Calculated properties

Within band alignment (HSE06, as a correction to r²SCAN+rVV10), the (001) surface of NH4Rb4Mn2Cl9 (space group I-4m2) (against: CdTe) is found to have an electron injection barrier from CdTe at the most stable face (HSE06) of 3.29 eV, a hole barrier height Φ_h from CdTe (HSE06, most stable facet) of 0.35 eV and a minimum band offset relative to CdTe (HSE06) of 0.35 eV.
Within r²SCAN+rVV10, BiMgSrI (space group No. 164) is found to have an E_f of -1.19 eV atom⁻¹.
Within r²SCAN+rVV10, Cd4Te3S (space group I-42m) is found to have a bulk modulus B of 47 GPa.
The (10-1) surface of Na2Pt2CuAg (space group C2/m) was studied in r²SCAN (remark: on (10−1), O next to Ag and Na, H to Pt), where its r2SCAN activation energy for dissociation of adsorbed H2O equals 0.48 eV, its r2SCAN saddle-point energy for H2O dissociation equals -0.19 eV and its energy of dissociatively adsorbed H2O with adjacent fragments, using the r²SCAN functional equals -0.79 eV.
AgAc3S2 (space group No. 63) was studied in r²SCAN+rVV10, where its maximum local magnetic moment equals 0.05 μB, its magnetization equals 0.03 T and its spin polarization ratio at the Fermi energy (absolute value) equals 7 %.
Within r²SCAN, Zr3Si2As4 (space group No. 62) is found to have a magnetic moment of 0.00 μB per atom.
Within r²SCAN, Nb35MnN18 (space group No. 8) is found to have a rigidity modulus of 128 GPa and an E-modulus of 330 GPa.
Within r²SCAN, the (010) surface plane of NiCo2 (space group No. 71) is found to have a WF of 4.64 eV.